First-principles data

Li3BaP2 (space group C2/m)
functional: r2SCAN+rVV10
net moment: 0.00 μB/atom

NbV2C (space group C2/m)
functional: DFT (r2SCAN)
bulk modulus: 214 GPa